F/a-HfO2 at 6.7 F atoms nm⁻², surface Hf atom (bonded to 5 O and F, and to O of the adsorbate; 3.3 Å below the adsorbate-free surface's top heavy atom) beside reacted HCOOH (split into CHO2 (on Hf) and H (on O)), areal coverage of 0.84 per square nanometer by r²SCAN ΔSCF on r²SCAN+rVV10 geometries (remark: its lab check passed, but had no case like this; one small patch, and a learned potential made the glass; the surface is metastable, as it has a lower form; its calibration, in a metal, may not carry over; other products may be lower; less sure for a transition metal in a compound) => core-level Hf 4f7/2 binding energy (from the vacuum level of the adsorbate-free surface, calibrated to one measured line) 22.53 eV
low-density amorphous SiO2, one NO molecule, saddle-point configuration at one amorphous cell's bottleneck, nearest atom 2.93 Å from the bottleneck center in the gas-free matrix, minimum penetrant–matrix distance N–O 2.95 Å by r²SCAN+rVV10 (remark: the glass is a bond-switching model; the search can miss sites where the gas takes an electron or reacts; what the saddle joins is unconfirmed; the top is approximate, as no saddle converged) => Bader charge of the molecule -0.01 e, share of the free molecule's spin that stays on it 0.99, bond length in the molecule 1.164 Å, largest displacement of an atom of the glass 0.11 Å, strain energy of the glass 0.01 eV